Simulation summary

When Ir6Zn3Al2Ga (space group Cmmm) is calculated with SevenNet-0 (machine-learned potential), the bulk modulus is 233 GPa.

When the (11-20) surface of ilmenite NiTiO3 (space group R-3) (10.0 Å film) is calculated with HISS (remark: not the ground state), the ionization potential is 8.24 eV.